DFT results

compound, system, theory, "shortest interfacial C–Ir bond, adsorbate C to surface Ir [Å]", longest carbon-hydrogen bond length in the adsorbate [Å], maximum C–C bond distance in the adsorbate [Å]
CH2CHCH2 adsorbed on Ir(111) precovered with 3.7 CH3C per nm², 1.61 nm² cell, rev-vdW-DF2, 2.14, 1.10, 1.47